Computed values

compound	space group	case	functional	remark	result
tetragonal NiCuAl₂	No. 123	neutral vacancy on the copper sublattice, 32-atom cell, μi = μi(pure element)	PW91	doubtful: it includes the strain energy of another functional's geometry	ΔEf 0.47 eV
orthorhombic WVO₄	No. 65	-	PET-OMAD-S (machine-learned potential)	without LO-TO splitting	highest Γ-point phonon frequency 704 cm-1